Within DFT (r2SCAN), an O atom (neighbours Ga at 1.84 Å (which has 4 O), Ga at 1.88 Å (4 O), In at 2.15 Å (4 O); 3.6 Å from the defect) at an O vacancy holding one H (charge -1; as H on metal; the missing O was bonded to 1 In and 2 Ga; nearest metals Ga at 1.4 Å, Ga at 1.6 Å, In at 2.4 Å, Ga at 2.8 Å and Ga at 3.4 Å) in In-Ga-O in the amorphous phase (In:Ga at. ratio 1:5) (remark: not checked against measurements; a learned potential made the glass; metals trap two of the electrons, and in HSE06 such forms are almost never as stable as charge +1; without the cell's charged background, about 0.2 eV higher per unit of positive charge; with the core hole its sign may differ) is found to have an initial-state O 1s core-level binding energy shift relative to the O average in the defect-free film of 0.17 eV and a ΔEB(O 1s, initial state) with respect to the same site in the defect-free cell of 0.45 eV.
A Zn atom (neighbours O at 1.97, 1.97, 2.10 and 2.10 Å; nearest metal Ga at 2.84 Å; 3.76 Å from the defect) at an O vacancy holding one H (charge 0; as H on metal; the missing O was bonded to 2 Ga and 1 Zn; nearest metals Zn at 1.7 Å, Ga at 1.8 Å, Ga at 2.2 Å, Zn at 3.8 Å and Zn at 3.8 Å) in Ga-Zn-O in the amorphous phase (Ga:Zn at. ratio 2:1) was studied in LAK on r2SCAN geometries (remark: not checked against measurements; a learned potential made the glass; the structure isn't a minimum in HSE06; it may ionize in a larger cell; the isotropic part lacks core polarization; this form is never the stable one in HSE06), where its zinc-67 isotropic hyperfine constant equals 23.4 MHz, its principal ⁶⁷Zn hyperfine coupling constant of smallest magnitude equals 22.1 MHz, its intermediate-magnitude principal value of the ⁶⁷Zn hyperfine tensor equals 22.8 MHz and its principal ⁶⁷Zn hyperfine coupling constant of largest magnitude equals 25.5 MHz.
Within r2SCAN + Kubo-Greenwood on PBEsol geometries, Si randomly substituted for Fe in FeSi2 (iron disilicide) (space group P4/mmm, tetragonal) (6.2 per 100 lattice sites, or 19% of the Fe sites, begun with parallel moments, atoms at rest, averaged over directions) (remark: the true value may be far higher, owing to localization; the host has few or slow carriers, so it may be off severalfold; some moments ended antiparallel, which may not be the lowest order; a cell changed shape, which a film might not allow; this functional tends to overestimate metals' moments) is found to have a spin-up residual resistivity (spin parallel to the initial moments) of 510 micro-ohm cm and a residual resistivity ρ_↓ of the spin channel antiparallel to the initial magnetic moments of 1000 micro-ohm cm.
Within DFT (r2SCAN), a Si-on-Hf substitution adjacent to a Nb-on-Hf substitution in monoclinic hafnium(IV) oxide (space group P21/c, monoclinic) (charge +1) (remark: such values missed their lab check) is found to have an initial-state ΔBE(O 1s) vs. defect-free crystal (single atom at r = 2.8 Å from defect center) of 0.30 eV, an initial-state ΔBE(O 1s) vs. defect-free crystal (single atom at r = 3.1 Å from defect center) of 0.48 eV, an initial-state ΔBE(O 1s) vs. defect-free crystal (single atom at r = 3.3 Å from defect center) of -0.34 eV, an initial-state ΔBE(O 1s) vs. defect-free crystal (single atom at r = 3.5 Å from defect center) of 0.74 eV, an initial-state ΔBE(O 1s) vs. defect-free crystal (single atom at r = 3.6 Å from defect center) of 0.10 eV and an initial-state ΔBE(O 1s) vs. defect-free crystal (single atom at r = 3.8 Å from defect center) of 0.52 eV.